Simulation summary

compound  space group  case  theory  remark  cleavage energy E$_{cl}$ [J m-2]
Hf$_2$S$_2$Se$_4$Ta  Cm, no. 8  freestanding sheet, 1-layer-thick film  PBE+D3(BJ)  -  0.47
beta-GaS  P63/mmc  sheet, 3 layers  PBE+D3(BJ)  -  0.29
ordered Hf$_{0.5}$Zr$_{0.5}$S$_2$  C2/m, no. 12  freestanding sheet, 1-layer-thick film  rev-vdW-DF2  -  0.32
3R-NbS2  R3m  sheet, 1 layer  PBE+D3(BJ)  -  0.55
claudetite I (As$_2$O$_3$)  -  freestanding sheet, 1-layer-thick film  MACE-MPA-0+D3(BJ) (machine-learned potential)  -  0.43
Ge2SSe  P21/m  sheet, 4 layers  rev-vdW-DF2  doubtful  0.44
InGaSSe  R3m  sheet, 3 layers  PET-MAD-S 1.6+D3(BJ) (machine-learned potential)  -  0.31
MoSSe$_3$W  Pmn2$_1$, no. 31  freestanding sheet, number of layers: 2  r2SCAN+D3(BJ)  -  0.48